Computed values

## AsGa, P-for-Ga substitution, charge +1, spin 1/2, about C3v symmetry, nucleus: As with 1 P at 2.46 Å and 3 Ga at 2.48 to 2.49 Å, with the most spin, mean of 3 alike
DD-PBE0 on HSE06 geometries results
quadrupole coupling eQVzz/h of ⁷⁵As: 132 MHz
net spin on the atom (in its Voronoi cell): 0.149 electrons